Computed values

Compound	Space group	System	Theory	Remark	Result
cubic CaMn7O12	-	neutral Mn vacancy (6-fold site), 40-atom supercell, elemental reference states	HSE06	not the ground state; doubtful: it includes the strain energy of another functional's geometry	E_form 4.88 eV
rutile SnO2	P4_2/mnm	Co-on-Sn substitution, 1/8 substitution	r²SCAN	-	a-axis length 4.711 Å; unit cell dimension c 3.171 Å; ⟨d⟩ from the doped site to its 6 NNs 1.926 Å; relative change in volume per atom -3.411 %
HfTaAl4	F-43m	neutral Hf vacancy, 48-atom cell	HSE06	-	density of states N(E) averaged over approximately E_F ± 0.4 eV 0.307 states/eV per atom
LaTiO3	C2/m	(0 0 1) surface, 11.7 Å thick	MACE-MPA-0 (machine-learned potential)	-	surface energy γ 0.89 J/m²
Ca2Ni3O8	C2/m	(1 1 0) surface, 10.0 Å thick	LDA	doubtful: the gap is so narrow that the bands may be crossed or inverted	calculated band-gap energy 0.14 eV
Al7P3As4	P1	neutral Al vacancy (site 6 of 7), 28-atom supercell	r²SCAN	-	mean outward NN displacement Δr around the defect -0.017 Å; maximum host-atom displacement 0.117 Å
ordered ZnTe0.75Se0.25	R-3m	-	LDA	doubtful: it includes the strain energy of another functional's geometry	formation energy -0.36 eV/atom
CaPd2Sn	Pmmn	(0 1 0) surface, 10.2 Å thick	HSE06	-	density of states N(E) averaged over approximately E_F ± 0.2 eV 0.363 states/eV per atom